Calculated properties

Fe5Co4Pd (P4/mmm), biaxially strained by +2% in the (001) plane by CHGNet 0.3.0 (machine-learned potential) => volume 11.9 Å³/atom